First-principles data

At the PBEsol level, Ba2O9ScSrTi2 [P-3m1] shows a calculated energy band gap of 0.00 eV.